| crystal | symmetry | case | functional | remark | result |
|---|---|---|---|---|---|
| m-HfO2 | - | N–Ba defect pair (NO–BaHf), charge +2, spin 1/2, on the O site with 3 Hf at a mean 2.08 Å, about C1 symmetry, nucleus: O with 3 Hf at 2.06 to 2.10 Å, 2.53 Å from the atom with the most spin | r2SCAN on HSE06 geometries | in a test radical the isotropic part was over 25% off the all-electron value | isotropic ¹⁷O hyperfine coupling a -7.36 MHz; axial ¹⁷O hyperfine coupling b (A∥ = a + 2b) -4.81 MHz |
| m-ZrO2 | - | Ti–Ge defect pair (TiZr–GeZr), charge +1, spin 1/2, about C1 symmetry, nucleus: O with 1 Ge at 1.88 Å, 2 Zr at 2.26 to 2.77 Å and 1 Ti at 2.44 Å, 2.3 Å from the atom with the most spin | HSE06 | a lower, rearranged state exists | isotropic ¹⁷O hyperfine coupling a -50.9 MHz; axial ¹⁷O hyperfine coupling b (A∥ = a + 2b) -39.5 MHz; quadrupole coupling eQVzz/h of ¹⁷O 5.53 MHz; field-gradient asymmetry η 0.46; net spin on the atom (in its Voronoi cell) 0.242 electrons; net s spin on the atom (in its PAW sphere) 0.008 electrons |
| β-Ga2O3 | C2/m | Be on Ga's site next to Mg on Ga's site, charge -1, spin 1/2, on the Ga site with 4 O at a mean 1.84 Å and the Ga site with 6 O at a mean 2.00 Å, about C1 symmetry, nucleus: O with 3 Ga at 1.86 to 1.96 Å, 2.61 Å from the atom with the most spin | PBEsol on HSE06 geometries | - | isotropic ¹⁷O hyperfine coupling a -14.0 MHz; axial ¹⁷O hyperfine coupling b (A∥ = a + 2b) -21.3 MHz; quadrupole coupling eQVzz/h of ¹⁷O 3.59 MHz; net spin on the atom (in its Voronoi cell) 0.132 electrons |
| MgO | Fm-3m | Li on Mg's site next to a vacancy of O, charge 0, spin 1/2, about C4v symmetry, nucleus: O with 6 Mg at 2.09 to 2.11 Å, 6.33 Å from the atom with the most spin, mean of 4 alike | r2SCAN on HSE06 geometries | in a test radical the isotropic part was over 25% off the all-electron value | isotropic ¹⁷O hyperfine coupling a -1.32 MHz; axial ¹⁷O hyperfine coupling b (A∥ = a + 2b) -0.14 MHz |
| α-Al2O3 | R-3c | Be on Al's site, charge +1, spin 1, about C1 symmetry, nucleus: O with 3 Al at 1.81 to 1.86 Å, 2.63 Å from the atom with the most spin | PBEsol on HSE06 geometries | - | isotropic ¹⁷O hyperfine coupling a -5.08 MHz; axial ¹⁷O hyperfine coupling b (A∥ = a + 2b) -7.61 MHz; quadrupole coupling eQVzz/h of ¹⁷O 2.43 MHz; net spin on the atom (in its Voronoi cell) 0.129 electrons |
| α-quartz SiO2 | - | Sn–Sn defect pair (SnSi–SnSi), charge -1, spin 1/2, about C1 symmetry, nucleus: O with 1 Si at 1.59 Å and 1 Sn at 1.95 Å, 3.04 Å from the atom with the most spin | PBEsol on HSE06 geometries | a lower, rearranged state exists | isotropic ¹⁷O hyperfine coupling a -22.5 MHz; axial ¹⁷O hyperfine coupling b (A∥ = a + 2b) -2.27 MHz; quadrupole coupling eQVzz/h of ¹⁷O -4.78 MHz; net spin on the atom (in its Voronoi cell) 0.016 electrons |
| wurtzite ZnO | P63mc | Ag on Zn's site next to N on O's site, charge 0, spin 1, about C1 symmetry, nucleus: O with 3 Zn at 1.95 to 1.96 Å and 1 Ag at 2.15 Å, 3.57 Å from the atom with the most spin | r2SCAN on HSE06 geometries | the ground state is unsure; in a test radical the isotropic part was over 25% off the all-electron value | isotropic ¹⁷O hyperfine coupling a -14.4 MHz; axial ¹⁷O hyperfine coupling b (A∥ = a + 2b) -8.70 MHz |
| cubic Y2O3 | Ia-3 | vacancy of O next to a vacancy of Y, charge 0, spin 1/2, on the Y site with 6 O at a mean 2.28 Å, about C1 symmetry, nucleus: O with 3 Y at 2.12 to 2.22 Å, 3.28 Å from the atom with the most spin | r2SCAN on HSE06 geometries | this charge is never the stable one; in a test radical the isotropic part was over 25% off the all-electron value | isotropic ¹⁷O hyperfine coupling a -5.71 MHz; axial ¹⁷O hyperfine coupling b (A∥ = a + 2b) -6.44 MHz |
| zircon-type ZrSiO4 | - | H–F defect pair (H_i–F_O), charge -1, spin 1/2, about C1 symmetry, nucleus: O with 1 Si at 1.65 Å and 2 Zr at 2.17 to 2.25 Å, 4.49 Å from the atom with the most spin | HSE06 | - | isotropic ¹⁷O hyperfine coupling a -6.25 MHz; axial ¹⁷O hyperfine coupling b (A∥ = a + 2b) -0.35 MHz; net spin on the atom (in its Voronoi cell) 0.002 electrons; net s spin on the atom (in its PAW sphere) 0.001 electrons; net p spin on the atom (in its PAW sphere) 0.001 electrons |
| rutile GeO2 | - | substitutional Mn impurity at the Ge site (MnGe), charge -1, spin 2, about D2h symmetry, nucleus: O with 2 Ge at 1.85 to 1.87 Å and 1 Mn at 1.92 Å, 1.92 Å from the atom with the most spin, mean of 4 alike | DD-PBE0 on HSE06 geometries | - | isotropic ¹⁷O hyperfine coupling a -1.16 MHz; axial ¹⁷O hyperfine coupling b (A∥ = a + 2b) -1.16 MHz; quadrupole coupling eQVzz/h of ¹⁷O 7.19 MHz; net spin on the atom (in its Voronoi cell) 0.018 electrons |
| Hf1 O4 Zr1 | No. 7 | Y–Y defect pair (YZr–YZr), polar orthorhombic phase, Hf and Zr in alternate (001) planes, charge -1, spin 1/2, about C1 symmetry, nucleus: O with 2 Hf at 2.09 to 2.12 Å and 1 Zr at 2.22 Å, 2.71 Å from the atom with the most spin | PBEsol on HSE06 geometries | this charge is never the stable one | isotropic ¹⁷O hyperfine coupling a -6.21 MHz; axial ¹⁷O hyperfine coupling b (A∥ = a + 2b) -13.3 MHz; quadrupole coupling eQVzz/h of ¹⁷O 0.85 MHz; net spin on the atom (in its Voronoi cell) 0.085 electrons |
| hexagonal La2O3 | No. 164 | Ge–Al defect pair (GeLa–AlLa), charge 0, spin 1/2, about C1 symmetry, nucleus: O with 1 Ge at 1.83 Å, 1 Al at 1.86 Å and 2 La at 2.63 to 2.64 Å, 1.83 Å from the atom with the most spin | HSE06 | this charge is never the stable one | isotropic ¹⁷O hyperfine coupling a -60.6 MHz; axial ¹⁷O hyperfine coupling b (A∥ = a + 2b) -12.9 MHz; quadrupole coupling eQVzz/h of ¹⁷O -4.97 MHz; field-gradient asymmetry η 0.38; net spin on the atom (in its Voronoi cell) 0.077 electrons; net s spin on the atom (in its PAW sphere) 0.007 electrons |
| Hf1 O4 Si1 | No. 141 | Ti–Al defect pair (TiHf–AlSi), charge +2, spin 3/2, about C1 symmetry, nucleus: O with 1 Al at 1.79 Å and 1 Ti at 1.97 Å, 2.81 Å from the atom with the most spin | r2SCAN on HSE06 geometries | in a test radical the isotropic part was over 25% off the all-electron value | isotropic ¹⁷O hyperfine coupling a -36.1 MHz; axial ¹⁷O hyperfine coupling b (A∥ = a + 2b) -29.6 MHz |